DFT results

r2SCAN+rVV10 gives Na3TcO5 (P4/nmm) a formation energy of -1.74 eV/atom.
r2SCAN gives LaIrGe3 (I4mm) a formation energy of -0.77 eV/atom.
r2SCAN predicts that CdGa4Te8 (P-42m) has a formation energy of -0.33 eV/atom.
r2SCAN+rVV10 predicts that AgInS2 (Pna21) has a formation energy of -0.55 eV/atom.
r2SCAN+rVV10 gives Na₂HfPtSb₂ (P4̄m2) a formation energy of -0.63 eV/atom.
r2SCAN predicts that ErYRh₂ (Fm3̄m) has a formation energy of -0.94 eV/atom.
r2SCAN gives Li₈HfO₆ (R3̄) a formation energy of -2.40 eV/atom.
r2SCAN gives thulium(III) carbodiimide (Tm₂(CN₂)₃) (C2/m) a formation energy of -0.95 eV/atom.
PBE predicts that beta-molybdenum digermanide (I4/mmm) has a formation energy of -0.14 eV/atom.
r2SCAN predicts that BST 50/50 (BaSrTi₂O₆) (Fm3̄m) has a formation energy of -3.42 eV/atom.
r2SCAN predicts that ZrAgAu (I4mm) has a formation energy of -0.36 eV/atom.
r2SCAN predicts that potassium antimony hexafluoride (KSbF₆) (P4₂/mcm) has a formation energy of -2.77 eV/atom.
r2SCAN predicts that Ti₂CuHg (P4mm) has a formation energy of -0.09 eV/atom.
r2SCAN gives KSb(BO₃)₂ (R3̄) a formation energy of -2.21 eV/atom.
vdW-DF-cx gives SrSeCl (C2/m) a formation energy of -1.94 eV/atom.
r2SCAN predicts that CaCo₂Si₂ (I4/mmm) has a formation energy of -0.55 eV/atom.